Al2Ga19Ir6Sc3 (C2, monoclinic), near configuration; PET-OMAD-S (machine-learned potential) (remark: doubtful: the cells may differ in a second way, such as a distortion that only some of them made, so their differences needn't come from the stated change); binding energy E_b of the defect pair (negative for attraction): -0.295 eV
Pb2SeTe (Pmn2_1, orthorhombic); GGA-PBEsol; atomic volume: 31 Å³ per atom